Computed values

1. LiYbPb, (11-20) surface slab, t ≈ 10 Å, outermost Li atoms replaced with Na: HSE vacuum work function 3.1 eV
2. Pd5Cu4(1 1 0) [No. 139], t_film = 5.7 Å: GGA-PBEsol vacuum work function 5.1 eV